DFT results

According to r2SCAN meta-GGA, the (110) surface of SrCa4Mg in P4/mmm (8.5 Å film) has a surface energy γ of 0.50 J/m^2.
At the DFT (PBEsol) level, Sc2IrNi3 in R-3m shows a cell volume per atom of 13.9 Å3/atom.
At the PBE0-1/3 level, a neutral O vacancy (V$_{\mathrm{O}}$) (2-fold site) in K$_{2}$BaMo$_{2}$O$_{8}$ in R-3m (26-site supercell) shows a theoretical energy separation between the highest filled and lowest empty states of 4.354 eV.
At the r2SCAN meta-GGA level, a neutral Te self-interstitial (Te$_{\mathrm{i}}$) in La$_{2}$PTe in R3m (28-site supercell) shows a maximum host-atom displacement of 2.848 Å.
According to SOGGA, SrTcO$_{3}$(100) in C2/m (6.1 Å thick layer) has a theoretical energy band gap of 0.69 eV.
At the DFT (PBEsol) level, a Se-on-Br substitution (Se$_{\mathrm{Br}}$) in Cs$_{2}$MoBr$_{6}$ in Fm-3m (1 of 24 replaced) shows an electronic DOS in a window of about ±0.4 eV centered on the Fermi energy of 0.360 states/eV per atom, a spin polarization around the Fermi energy of 98.07 %, a net spin magnetization integrated over the cell of 7 Bohr magnetons and a maximum spin magnetic moment on a single atom of 1.551 Bohr magnetons.
At the r2SCAN meta-GGA level, TaNbP$_{2}$(010) in Pc (14.1 Å thick layer) shows an ionisation energy of 4.07 eV.
According to HSE06 hybrid DFT, SrCaRu2O6 in Amm2 has an electronic DOS in a window of about ±0.4 eV centered on the Fermi energy of 0.309 states/eV per atom.
According to r2SCAN meta-GGA, neutral N on the C site (N$_{\mathrm{C}}$) in Mn$_{2}$FeC$_{6}$N$_{6}$ in P-31m (30-atom cell, chemical potentials of the pure elements) (remark: doubtful: it includes the strain energy of another functional's geometry) has a formation enthalpy of 1.62 eV.
At the HSE06+D3(BJ) level, BeSe in P4/nmm shows a theoretical largest energy gap near the Fermi level of 3.470 eV and a theoretical energy separation between the highest filled and lowest empty states of 3.470 eV. Experimentally, BeSe (adamantine, F-43m) has a band gap of 4.3 eV (300 K).
At the r²SCAN+SOC level, a Zn-on-Mg substitution (Zn$_{\mathrm{Mg}}$) in MgIn$_{2}$SnAs$_{4}$ in I-42m (1 of 4 replaced) (remark: doubtful: it includes the strain energy of another functional's geometry) shows an energy of substitution of 0.73 eV.
According to r2SCAN meta-GGA, MgCN$_{2}$(11-20) in R-3m (6.5 Å thick layer) has a theoretical smallest valence-to-conduction band gap at the same k-point of 4.296 eV.
According to r2SCAN meta-GGA, Tl$_{2}$Cu$_{2}$GeTe$_{4}$ in Fmm2 has a cell length a of 11.68 Å, a b of 12.29 Å and a c-axis lattice parameter of 7.074 Å.
At the r²SCAN+D3(BJ) level, TiWN$_{2}$(11-20) in P3m1 (4.6 Å thick layer) shows a surface energy γ of 1.71 J/m^2.
At the PET-MAD-S 1.6 (machine-learned potential) level, neutral Ga on the Zn site (Ga$_{\mathrm{Zn}}$) in Mg$_{3}$ZnGa$_{4}$ in P-1 (32-atom cell, chemical potentials of the pure elements) shows a formation enthalpy of -0.18 eV.
According to r²SCAN+SOC, VMo$_{6}$(0001) in R-3m (12.6 Å thick layer) has a surface energy γ of 3.26 J/m^2.
According to r²SCAN+SOC, Pd$_{3}$AuBi$_{6}$Sb$_{2}$(0001) in R-3 (4.0 Å thick layer) (remark: doubtful: it includes the strain energy of another functional's geometry) has a surface energy γ of 0.33 J/m^2.
At the r2SCAN meta-GGA level, HfNb$_{2}$Si$_{2}$(100) in P4/mbm (13.6 Å thick layer) shows an electronic DOS in a window of about ±0.2 eV centered on the Fermi energy of 0.571 states/eV per atom.
According to optB88-vdW, FeCo$_{3}$Ge(001) in Cmcm (7.9 Å thick layer) has a theoretical energy band gap of 0.00 eV.
According to r2SCAN meta-GGA, SrCa$_{5}$V$_{4}$O$_{14}$ in Amm2 has an E$_{f}$ of -3.02 eV per atom.
At the vdW-DF3-opt1 level, Ti$_{8}$C$_{2}$N$_{3}$ in C2/m (remark: doubtful: it includes the strain energy of another functional's geometry) shows an E$_{f}$ of -1.37 eV per atom.
At the r2SCAN meta-GGA level, neutral Mo on the Te site (Mo$_{\mathrm{Te}}$) (site 1 of 4) in TiMo$_{3}$Te$_{8}$ in Cm (24-site supercell) shows an electronic DOS in a window of about ±0.4 eV centered on the Fermi energy of 0.294 states/eV per atom.
According to HSE06 hybrid DFT, MgCd$_{2}$Zn$_{3}$S$_{6}$(10-10) in P31m (11.7 Å thick layer) has a theoretical smallest valence-to-conduction band gap at the same k-point of 3.364 eV.
At the DFT (PBEsol) level, Ra$_{2}$TeH$_{2}$ in I4/mmm shows a hole effective mass (harmonic mean over directions) of 1.401 m_0, a Voigt–Reuss–Hill shear modulus of 16.69 GPa, a Hill-averaged Young's modulus of 42.53 GPa, a C11 of 65.02 GPa and a C12 of 15.69 GPa.